| compound | space group | functional | calculated band-gap energy [eV] |
|---|---|---|---|
| Be5Si2N6 | C2/c | HSE06 | 5.89 |
| Cd₂(BF₄)As | I4̄2d | DD-r²SCANH with spin-orbit coupling | 3.98 |